{"formula": "O vacancy in the near-interface region of crystalline monoclinic HfO2(001) on amorphous SiO2", "case": "d = 5.9 Å from interface 2 into the monoclinic HfO2 layer, site with 3 Hf nearest neighbours", "xc": "hybrid DFT (HSE06)", "remark": "one site in one model; this method missed its lab check", "vertical level above valence band of monoclinic HfO2 (charge +1 to 0) [eV]": 5.23, "relaxation energy after the vertical transition (charge +1 to 0) [eV]": 1.05, "vertical level above valence band of monoclinic HfO2 (charge 0 to +1) [eV]": 3.02, "relaxation energy after the vertical transition (charge 0 to +1) [eV]": 1.16, "mass-weighted displacement ΔQ between the charge states (+1/0) [amu^½ Å]": 3.9}